DFT results

1. Ca2SnTe3 (P-3m1), (11-20) surface, 4.5 Å film: DFT (r2SCAN) electron affinity 2.6 eV
2. Al5PAsSb3 (R3m), (11-20) surface, 8.4 Å film: mTASK electron affinity 3.6 eV